Calculated properties

compound  symmetry  experiment  method  result
La3PbC  Pm-3m  -  r²SCAN  single-crystal elastic constant C11 132 GPa; single-crystal elastic constant C12 29.5 GPa; single-crystal elastic constant C44 37.6 GPa
CuAu3  P4/mmm, no. 123  CuAu3 (phase not stated): formation enthalpy = -16.1 kJ/mol (298 K)  r²SCAN  heat of formation -0.03 eV atom⁻¹
LaHBrF  R-3m, no. 166  -  r²SCAN + SOC  r2SCAN band gap with spin-orbit coupling 4.11 eV
LiAgRhF5  C2/c  -  HSE06  calculated Eg 3.53 eV
Au8Ga2Sn  C2/m  -  r²SCAN  lightness (L*) 87; CIELAB a* 0.00; colour coordinate b* 4; C* 4
SrGeO3  Pm-3m  -  r²SCAN  heat of formation -2.44 eV atom⁻¹
CaAu2InGa  P4/nmm, no. 129  -  r²SCAN  shortest Au–Ga bond length 2.59 angstrom; shortest Au–In bond length 2.67 angstrom; shortest Ca–Au bond length 3.39 angstrom
VS3  P21/m, no. 11  -  GW (G0W0 from r²SCAN)  calculated minimum direct band gap 1.15 eV; bandgap calculated with spin–orbit coupling (SOC) 0.84 eV; Z_VBM 0.69; Z(CBM) 0.70
LaY2Cu4Ge4  Immm, no. 71  -  r²SCAN  calculated Eg 0.00 eV
K2Ag2GeSe4  Fddd, no. 70  -  r²SCAN+rVV10  valence-band separation Ev1 − Ev2 0.14 eV
C15H8OCl4  P1, no. 1  -  r²SCAN + SOC  r2SCAN band gap with spin-orbit coupling 2.35 eV
LaSbSe  P4/nmm, no. 129  -  r²SCAN+rVV10  4p-projected electron count per Se site in the occupied bands 4.6; normalized first moment of the occupied Se 4p projected density of states about EF -2.69 eV